First-principles data

an extra O atom in amorphous Hf41Si11N48 (in one cell, at the highest saddle of the easiest endless path, with nearby atoms Si 1.90, Hf 2.02, Hf 2.15 Å away, without zero-point energy) was studied in PBEsol on rescaled r2SCAN geometries (remark: not checked against measurements; the glass itself settled at a saddle, which makes this unsure; a most stable site has a host atom moved to another place, and a lower one may have been missed; for H in metallic glasses such barriers are mostly above the measured ones; a learned potential made the glass), where its activation energy of diffusion equals 2.95 eV.